Computed values

When SrCu2RhN3 (space group Pm, #6) is calculated with r2SCAN meta-GGA (remark: the magnetic order is undecided), the max. atomic moment is 0.10 Bohr magnetons, the μ_0M_s is 0.02 T and the modulus of the electron spin polarization P(EF) is 19 %. We ran r²SCAN+rVV10 on Y2MnBBi (space group P2/c, #13) (remark: the magnetic order is undecided) and found that its max. atomic moment is 3.64 Bohr magnetons, its μ_0M_s is 0.13 T, its modulus of the electron spin polarization P(EF) is 2 % and its energy by which FM order is favored over the best competing order is -95 meV per magnetic atom. We ran r2SCAN meta-GGA on MnInAl2 (space group P4/nmm) and found that its max. atomic moment is 3.21 Bohr magnetons, its μ_0M_s is 0.05 T, its modulus of the electron spin polarization P(EF) is 0.00 % and its energy by which FM order is favored over the best competing order is -41 meV per magnetic atom. When RbTiCdAs2 (space group Pbcm, #57) is calculated with r2SCAN meta-GGA (remark: the magnetic order is undecided), the max. atomic moment is 0.85 Bohr magnetons, the μ_0M_s is 0.09 T, the modulus of the electron spin polarization P(EF) is 91 % and the energy by which FM order is favored over the best competing order is 0.0 meV per magnetic atom. When Ti2AuZnSb3 (space group Cm, #8) is calculated with r²SCAN+rVV10, the max. atomic moment is 0.50 Bohr magnetons and the energy by which FM order is favored over the best competing order is -16 meV per magnetic atom. We ran r²SCAN+rVV10 on Bi4Fe2O9 (space group P1, #1) and found that its max. atomic moment is 3.60 Bohr magnetons, its μ_0M_s is 0.00 T and its energy by which FM order is favored over the best competing order is -304 meV per magnetic atom. When Cu2SiO3(SeO3) (space group P-1) is calculated with r²SCAN+rVV10, the max. atomic moment is 0.60 Bohr magnetons, the μ_0M_s is 0.00 T and the energy by which FM order is favored over the best competing order is -47 meV per magnetic atom. We ran r²SCAN+U+rVV10 on Mg4Co8Si16O39(CN)F9 (space group P1, #1) (remark: the magnetic order is undecided) and found that its max. atomic moment is 2.64 Bohr magnetons. When Fe3CoB3 (space group Pnma, #62) is calculated with r2SCAN meta-GGA, the max. atomic moment is 2.38 Bohr magnetons, the μ_0M_s is 1.38 T, the modulus of the electron spin polarization P(EF) is 34 % and the energy by which FM order is favored over the best competing order is 19 meV per magnetic atom. We ran r²SCAN+U on MgV4O10 (space group P-1, #2) (remark: the magnetic order is undecided) and found that its max. atomic moment is 0.74 Bohr magnetons, its μ_0M_s is 0.13 T and its energy by which FM order is favored over the best competing order is 0.0 meV per magnetic atom. When Ti2SeS2 (space group C2/c, #15) is calculated with r²SCAN+rVV10 (remark: the magnetic order is undecided), the max. atomic moment is 0.28 Bohr magnetons, the μ_0M_s is 0.03 T, the modulus of the electron spin polarization P(EF) is 9 % and the energy by which FM order is favored over the best competing order is 1 meV per magnetic atom. When Cr2GaC (space group P6_3/mmc, #194) is calculated with r2SCAN meta-GGA, the max. atomic moment is 1.87 Bohr magnetons, the μ_0M_s is 0.01 T, the modulus of the electron spin polarization P(EF) is 4 % and the energy by which FM order is favored over the best competing order is -97 meV per magnetic atom.